First-principles data

RPBE//r2SCAN+rVV10 run on InP(110) slab, initially bare, with Cl surface coverage of 4.1 atoms per square nanometre, removal of one surface atom as InCl(g), A = 1.47 nm² per surface cell (remark: not checked against measurements; a rebuilt layer, which a real surface needn't reach; an upper bound) finished: removal energy of the most easily removed site found, with surface species providing any ligands = 1.44 eV
r2SCAN-D4//ωB97X-D3(BJ) run on gas-phase FeO(OH)₂ fragmenting into Fe(OH)₂ and atomic oxygen (remark: not checked against measurements; the double hybrid and the other functionals disagree) finished: BDE at 0 K = 3.88 eV
optB88-vdW on rev-vdW-DF2 geometries run on bare Ta(110), ordered monolayer of the phosphonic acid C12H27O3P (R-PO(OH)2 → RPO3H* + ½ H2, R = dodecyl), 3.72 molecules per nm², 2 per cell (remark: this kind of calculation missed its lab check; such changes were mostly too negative; noisy by about 0.05 eV) finished: Φ_coated − Φ_uncoated = -2.69 eV
DFT (PBEsol) run on TiO₂/SnO₂ superlattice (anatase structure, (001) orientation), 3 and 1 cation planes in turn, stress-free, space group P-4m2, the ideal anatase cell's axes a ≤ b, single domain at 0 K and fixed strain (remark: the same calculation in r2SCAN+rVV10 missed its lab check) finished: effective dielectric permittivity across the layers for a field swing of ±1 MV/cm = 18.7, induced polarization P_ind (1 MV/cm, E ⊥ layers) = 1.57 μC cm⁻², stored energy density U at 1 MV/cm along the stacking direction = 0.79 J/cm³
ωB97M-V//ωB97X-D3(BJ) run on the gas-phase dissociation SnH3(vinyl)⁻ → SnH2(vinyl) + H⁻ (remark: not checked against measurements; the ion is at best metastable) finished: reaction energy for dissociation at 0 K = 1.92 eV
PBE0-D3(BJ)//ωB97X-D3(BJ) run on SiClI⁻ + F dissociation channel of electron attachment to an isolated SiFClI molecule (remark: not checked against measurements) finished: thermodynamic threshold (T = 0 K) = 3.06 eV
transition-state theory with Eckart tunneling on ωB97M-V//ωB97X-D3(BJ) run on homogeneous gas reaction MoOF₄ + HCl → Mo(OH)ClF₄ (addition route) (remark: not checked against measurements; may be far slower at low pressure) finished: log10 of the bimolecular rate constant in cm³/(molecule·s) at 100 °C (high-pressure limit) = -29.3, log10 of the bimolecular rate constant in cm³/(molecule·s) at 200 °C (high-pressure limit) = -25.9, log10 of the bimolecular rate constant in cm³/(molecule·s) at 300 °C (high-pressure limit) = -23.7, log10 of the bimolecular rate constant in cm³/(molecule·s) at 400 °C (high-pressure limit) = -22.0
scalar-relativistic LDA run on an isolated pair of neutral Kr and Pb atoms, lowest electronic state found, head-on collision, by centre-of-mass energy (remark: not checked against measurements; lacks spin-orbit coupling, which matters here) finished: minimum approach distance at an energy of 1 eV = 2.374 Å, minimum approach distance at an energy of 3 eV = 2.151 Å, minimum approach distance at an energy of 10 eV = 1.853 Å, minimum approach distance at an energy of 30 eV = 1.559 Å, minimum approach distance at an energy of 100 eV = 1.238 Å
r2SCAN+rVV10 run on bare monoclinic HfO2(-111), C atom (in C2H6N; bonded to 3 H and N; one of 2 alike) of the adsorbed product of the step Hf(NMe2)4 → Hf(NMe2)3* + NMe2*, coverage 0.76 per nm² (remark: the product may have lower forms) finished: minimum bond distance r_min(C–H) = 1.09 Å, longest C–H bond = 1.10 Å, interatomic distance between bonded C and N atoms = 1.45 Å, vertical offset Δz from the highest non-H atom of the pre-adsorption surface = 2.1 Å
HSE06-D3(BJ)//r2SCAN+rVV10 run on H/Si(100)-(2×1) with H-Si-Si-H dimers, etch step (*Si)2(*SiH)SnF + HF(g) → (*Si)2SnF2 + *SiH2 (HF breaking the Sn-Si dimer bond; Sn in place of the reacting Si atom), 1.18 nm² slab model (remark: not checked against measurements) finished: initial-state adsorption energy E_ad (negative for binding) = -0.56 eV, energy of reaction (infinitely separated reactants to product) = -0.36 eV
r2SCAN+rVV10 run on O vacancy paired with La replacing Hf at a head-to-tail 90° domain wall parallel to (011) in the ferroelectric o-phase (Pca21) of Hf₀.₅Zr₀.₅O₂, a twin that exchanges b and c, by the operation (a,c,b), cations ordered in planes that alternate along a, charge +1, defect at (0, 0, 0) and (0.25, -0.25, -0.25) of the non-polar parent's cell, 3-fold O site, one defect per 75 Å² of wall (remark: not checked against measurements; the periodic cell distorts the wall's potential step; uncorrected for its images' field, which can attract the wall) finished: absolute domain-to-domain energy difference of the defect = 0.000 eV
HSE06 (relaxed in HSE06) run on Cl_O in a-InGaZnO₄ (cooling rate 270 K/ps), E_F = E_C, with ½Cl₂ and ½O₂ as reference states (remark: a learned potential made the glass; not checked against measurements; some of its traps are shallow in r2SCAN, and may ionise in a larger cell) finished: formation energy spread (1σ) over sites at charge -1 = 0.87 eV
PBE0-D3(BJ) on r2SCAN+rVV10 geometries run on a-TiO₂, reaction Ti-O + HF → Ti-F + H-O of one molecule with one Ti-O bond, one bond selected for low E_TS, r = 1.78 Å, CN(attacked Ti) = 5 O, CN(leaving O) = 2 Ti, θ(Ti–O–Ti) = 131° (remark: a learned potential made the glass) finished: calculated supercell bandgap at the Γ point prior to insertion of the molecule = 4.96 eV, calculated supercell band gap at Γ with the unreacted molecule nearby = 4.95 eV
DFT (r2SCAN) run on wurtzite GaN in P63mc, interstitial B, in the lowest form on its migration path (remark: a rival form or path lies close; not checked against measurements) finished: lowest eigenvalue of the elastic dipole tensor in charge state +3, with the Fermi level at the VBM (positive for lattice expansion) = 14.1 eV, median eigenvalue of P_ij for q = +3 and E_F = E_v (positive = lattice expansion) = 17.5 eV, P_1 in the +3 charge state for E_F = E_v (elastic dipole principal values ordered P_1 ≥ P_2 ≥ P_3, positive for dilatation of the crystal) = 17.5 eV
scalar-relativistic ωB97M-V run on neutral Cr atom interacting with a neutral Bi atom in vacuum, head-on approach along the lowest potential curve found, at the stated c.m. energy (remark: not checked against measurements) finished: minimum approach distance at an energy of 300 eV = 0.904 Å, minimum approach distance at an energy of 1000 eV = 0.660 Å, minimum approach distance at an energy of 3000 eV = 0.4754 Å
ωB97M-V//ωB97X-D3(BJ) run on the gas-phase dissociation SOF3 → SOF2 + F (remark: not checked against measurements) finished: BDE at 0 K = 0.93 eV
harmonic transition-state theory on r2SCAN+rVV10//rev-vdW-DF2 run on elementary step SiCl₂CH₂CHCH₂* → CH₂CHCH₂* + SiCl₂* on Si-terminated IrSi(011) (b < a < c setting) (remark: the same calculation in rev-vdW-DF2 missed its lab check on barriers) finished: log10 of the forward rate constant in s⁻¹ at 200 °C = 4.3, log10 of the forward rate constant in s⁻¹ at 300 °C = 5.9, log10 of the forward rate constant in s⁻¹ at 400 °C = 7.1, log10(k_rev/s⁻¹) at 300 °C, per site at unit coverages = 1.9
DFT (r2SCAN) run on Rh in Fm-3m, free-standing 0.4 nm thick (110) film, 3 atomic layers, 300 K, current along [1-10] (remark: not checked against measurements; magnetic here, unlike the bulk, perhaps spuriously; functionals differ widely on its moments) finished: ballistic Landauer conductance per width = 10.0 G₀/nm, conductance per unit cross-section in the ballistic limit = 1.93 ×10¹⁵ S/m², ballistic conductance per unit area relative to bulk = 0.834, conductivity ratio σ/σ_bulk assuming equal, constant relaxation times = 0.707, majority-spin fraction of the ballistic conductance = 54 %
DFT (r2SCAN) run on Gd-doped monoclinic Hf₀.₅Zr₀.₅O₂ (P21/c) with Gd on 6.25% of cation sites and charge-compensating vacancies on 1.56% of O sites, epitaxially strained to the (111) plane of the polar phase at +2% biaxial strain, in its own lowest-energy orientation, single Hf₁₅Zr₁₅Gd₂O₆₃ SQS (remark: not checked against measurements) finished: orientationally averaged static dielectric constant, clamped cell = 19.7, static ε^S_33 in the film frame, long axis at ~55° and twofold axis at ~55° to the film normal, normal within the obtuse monoclinic angle = 20.3, ε_∞ (mean) = 4.77, smallest principal component of the clamped static dielectric tensor = 16.7, intermediate principal static dielectric constant at constant strain = 21.0, largest principal static dielectric constant at fixed strain = 21.5
DFT (r2SCAN) run on amorphous indium gallium zinc oxide with an atomic ratio of In:Ga:Zn = 3:1:1, Ga atom (bonded to 5 O; to 4 O without the defect; 3.01 Å from the defect) at an O vacancy holding two H (charge +2; as one H on metal and a hydroxyl; the missing O was bonded to 3 In and 1 Ga; nearest metals Ga at 1.7 Å, In at 2.3 Å, In at 2.6 Å, In at 2.9 Å and In at 3.3 Å) (remark: not checked against measurements; a learned potential made the glass; without the cell's charged background, about 0.2 eV higher per unit of positive charge; with the core hole its sign may differ) finished: Ga 1s BE shift (initial state only) vs. mean Ga BE of the defect-free film = 0.38 eV, Ga 1s binding energy shift in the initial-state approximation, relative to the same atom without the defect = 0.05 eV
optB88-vdW//rev-vdW-DF2 run on reaction RuCp2(g) + [AlH(CH3)2]3(g) → RuAl(s) + 2 Al(CH3)3(g) + 2 CpH(g) + 1/2 H2(g) (remark: this method missed its lab check, putting depositions too far uphill) finished: reaction energy without zero-point or thermal corrections = 0.18 eV, ΔG_rxn (200 °C, each gas at 1 bar) = -1.78 eV, ΔG_rxn (300 °C, each gas at 1 bar) = -2.18 eV, ΔG_rxn (400 °C, each gas at 1 bar) = -2.57 eV
r2SCAN+rVV10 run on T-phase (P42/nmc) HfO₂ (101) film with 6 layers of metal ions and vacuum on both sides, indexed to lattice parameters 3.6, 3.6 and 5.2 Å, clean slab, each 45 Å² surface cell containing 1 O vacancy and 2 Sm on second-cation-layer Hf sites (remark: not checked against measurements; the doped film is only metastable; the k-mesh can miss a band edge; 4f levels left out) finished: ionisation energy at the face closer to the dopants = 5.85 eV, far-side ionization potential (IP) = 7.15 eV, depth of the conduction band minimum below the vacuum level of the face near the dopants = 1.93 eV, χ (surface far from the dopants) = 3.24 eV, calculated E_g (counting any surface states) = 3.92 eV
LAK on r2SCAN geometries run on a-In-Ga-O (cation ratio In:Ga = 1:1), In atom (bonded to 4 O and 1 H; to 5 O without the defect; 1.98 Å from the defect) at interstitial H (charge -1; as H on metal; nearest metals Ga at 1.8 Å, In at 2.0 Å, In at 2.7 Å, In at 3.1 Å and In at 3.4 Å) (remark: such values missed their lab check, which had only other elements; a learned potential made the glass; usually not the lowest form at this charge; includes a lasting rearrangement of the glass) finished: indium-115 quadrupolar coupling C_Q = -276 MHz
collision theory for hard spheres 5 Å across run on gas-phase oxidative addition Ru(cymene) + HI → RuH(cymene)I, cymene: p-cymene (remark: not checked against measurements; no saddle was found, and the real rate may be far lower; needs a change of spin, so may be far slower; may be far slower at low pressure) finished: decadic logarithm of an upper limit on the high-pressure rate constant k_∞ (cm³ molecule⁻¹ s⁻¹) on the singlet potential energy surface at 100 °C = -9.6, decadic logarithm of an upper limit on the high-pressure rate constant k_∞ (cm³ molecule⁻¹ s⁻¹) on the singlet potential energy surface at 200 °C = -9.6, decadic logarithm of an upper limit on the high-pressure rate constant k_∞ (cm³ molecule⁻¹ s⁻¹) on the singlet potential energy surface at 300 °C = -9.5, decadic logarithm of an upper limit on the high-pressure rate constant k_∞ (cm³ molecule⁻¹ s⁻¹) on the singlet potential energy surface at 400 °C = -9.5